First-principles data

a-SiO$_2$ terminated by OH at an areal density of 4.1 nm⁻², band of the bend of OH bonded to Si (the higher in wavenumber of 2 such; one mode per cell) at the reacting site before the step O-SiHCl2* + H2O → O-SiHCl(OH)* + HCl (earlier: SiHCl3 binds at O-H and loses Cl as HCl), computational cell 1.5 nm² in area / rev-vdW-DF2 (remark: not checked against measurements; one small patch, and a learned potential made the glass) / infrared intensity (per cell, field normal to the surface): 30 km/mol